Computed values

At the HISS level, a Si dangling bond (backed by three O) with added O near the interface of SiO2 on Si0.75Ge0.25(001) strained to Si (3.6 Å into the amorphous SiO2 from interface 2) (remark: one site in one model; shallow levels aren't counted; a lower structure may be missing; the passivant also bonds to other atoms) shows a charge state with the lowest formation energy at every Fermi level in the Si₀.₇₅Ge₀.₂₅ gap of -1 e.